Computed values

Ti6Al2P (P-62m), neutral P-on-Al antisite, 54-atom cell
functional: PBEsol
density of states within about 0.4 eV of the Fermi level: 0.923 states/eV per atom

Zr2Ni4GaSb (P-3m1), neutral Sb vacancy, 32-atom cell
functional: r2SCAN
density of states within about 0.4 eV of the Fermi level: 0.542 states/eV per atom

Sc4In2O (I4/mmm), neutral Sc-on-In antisite, 35-atom cell
functional: MS-PBEl
density of states within about 0.4 eV of the Fermi level: 0.643 states/eV per atom

potassium tantalum ruthenium oxide K₂TaRuO₆ (Fm-3m, No. 225), Nb on the Ta site, site fraction 1/4
functional: PBEsol
remark: not the ground state; doubtful
density of states within about 0.4 eV of the Fermi level: 0.409 states/eV per atom
spin polarisation near the Fermi level: 14.76 %
net spin moment of the cell: 5.252 μB
largest spin moment on one atom: 0.818 μB